- Co3Ag2Cu (space group P3m1), -0.8% biaxial strain in the (0001) plane: EAM (force field) V/N 13.4 Å3/atom
- Pt2Ni2SiGe3 (space group Pm): PET-OMat-S (machine-learned potential) V/N 14.8 Å3/atom